DFT results

When the magnesium titanium vanadium oxide MgTiVO₄ (Cm) is calculated with WC (remark: not the ground state), the DOS within ~0.2 eV of EF is 0.334 states/eV per atom, the spin polarization near EF is 51.04 % and the maximum local spin moment is 2.002 μB.